Formula	Case	Method	Remark	⁶⁷Zn quadrupolar coupling constant C_Q [MHz]	Asymmetry parameter of the nuclear quadrupole interaction
a-InGaZnO₄ obtained at a quenching rate of 270 K ps⁻¹	Zn atom (with a share of the trapped electrons; neighbours O at 1.91, 2.00 and 2.36 Å; nearest metal Zn at 2.50 Å; 1.67 Å from the defect) at an O vacancy holding one H (charge -1; as H on metal; the missing O was bonded to 1 In, 1 Ga and 2 Zn; nearest metals Zn at 1.7 Å, Zn at 1.8 Å, Ga at 1.8 Å, In at 2.6 Å and Zn at 3.3 Å)	DFT (r2SCAN)	such values missed their lab check; a learned potential made the glass; it may ionize in a larger cell; metals trap two of the electrons, and in HSE06 such forms are almost never as stable as charge +1	32.4	0.76